- wurtzite AlN with In on 8.33% of the cation sites, stress-free, one quasi-random Al44In4N48 cell: HSE06 clamped static relative permittivity perpendicular to the c axis 8.01, ε$_{zz}$ (static, z ∥ c) at constant strain 9.42
- AlMe3 adsorbed on Si(111), with one CH3 on each top Si atom, intact molecule, surface coverage 0.87 nm^-2: HSE06-D3//r2SCAN+rVV10 (remark: not checked against measurements; counts from the monomer, though the vapour can be largely dimers) adsorbate binding energy E$_b$ (more negative = stronger binding) -0.49 eV
- the aqueous cleavage of the B-O bond of B(OH)F-OSi(OH)3 (a cluster model of borosilicate glass) by water, 3 further explicit waters, in pure water, associative path: r2SCAN-D4/SMD//B3LYP-D4 (remark: this method missed its lab check; in ωB97M-V/SMD it lies below a neighboring minimum, so is no barrier from that side) ΔG of TS2 vs. separated reactants (H transfer, 25 °C) -5.8 kJ/mol, Gibbs free energy of TS3 (H transfer) relative to the separated reactants at 25 °C 8.5 kJ/mol
- scission of CHNH* into CNH* and H* on the (011) face of IrSi terminated by Si (axes b < a < c): rev-vdW-DF2 (remark: this method missed its lab check) forward activation barrier from the adsorbed reactant 1.17 eV
- anatase TiO2 with 2 Sc for Ti and 1 O vacancy in 24 formula units, lowest arrangement found, stress-free, space group Pmm2, the ideal anatase cell's axes a ≤ b, single domain at 0 K and fixed strain: PBEsol (remark: the same calculation in r2SCAN+rVV10 missed its lab check) ε$_r$ along a between E = −1 and +1 MV/cm 64.5, P$_a$(1 MV/cm) − P$_a$(0) 5.62 μC/cm2, capacitive energy density at an a-axis electric field of 1 MV/cm 2.73 J/cm³
- gas-phase dissociative ionization e⁻ + GaHMe2 → GaHMe + CH3⁺ + 2 e⁻: ωB97M-V//ωB97X-D3(BJ) (remark: not checked against measurements) 0 K thermochemical limit for the reaction 12.97 eV
- gaseous LuF, name: lutetium monofluoride: binary-encounter-Bethe (BEB) theory on Hartree-Fock orbitals with an ωB97M-V threshold (remark: not checked against measurements; Hartree-Fock's electronic state may differ from DFT's) total cross section for ionization by electron impact at 50 eV 5.44 Å², total cross section for ionization by electron impact at 70 eV 5.61 Å², total cross section for ionization by electron impact at 100 eV 5.48 Å², total cross section for ionization by electron impact at 200 eV 4.63 Å², total cross section for ionization by electron impact at 500 eV 3.12 Å², total cross section for ionization by electron impact at 1000 eV 2.10 Å²
- InGaZnO$_4$ (P2/m), Ir-for-Ga substitution, Ga and Zn ordered in rows, charge +1, spin 1/2, about Cs symmetry, nucleus: O with 1 Ir at 2.01 Å and 3 In at 2.21 to 2.29 Å, 2.01 Å from the atom with the most spin: PBEsol on HSE06 geometries isotropic ¹⁷O HFCC -1.00 MHz, anisotropic part b of the ¹⁷O hyperfine interaction (A∥ = a$_{iso}$ + 2b) -1.57 MHz, ¹⁷O C$_Q$ -4.05 MHz, net unpaired spin inside the atomic Voronoi polyhedron 0.010 electrons